Compound  Symmetry  Functional  Result
rhombohedral HfMg2GeSe6  R3, rhombohedral  vdW-DF-cx  mean density of states in a window of roughly ±0.2 eV centred on EF 0.159 states/eV per atom
Na5CuO4  C2/m  PBEsol  conduction-band effective mass 1.47 m0